Calculated properties

According to transition-state theory on ωB97M-V//r2SCAN+rVV10, the reaction O-H* + Hf(NMe2)4 → O-Hf(NMe2)3* + HNMe2 (Hf(NMe2)4 = tetrakis(dimethylamido)hafnium) at a full inhibitor layer of benzotriazole (bound by benzotriazole + OH* → C6H4N3* + H2O; 4.2 per nm²), less one molecule per cell, on amorphous HfO2 with 6.7 OH per nm² (1.19 nm² cell, gas at 10 Pa) (remark: not checked against measurements; a lower path may exist; a surface atom is drawn up, over an unknown barrier; an unconfirmed saddle; one patch of a glass that a learned potential made; with estimated vibrations) has a log10 of the net rate per site in s⁻¹ at 150 °C, ignoring competing reactions of -23.6, a log10 of the net rate per site in s⁻¹ at 250 °C, ignoring competing reactions of -20.1 and a log10 of the net rate per site in s⁻¹ at 350 °C, ignoring competing reactions of -17.8.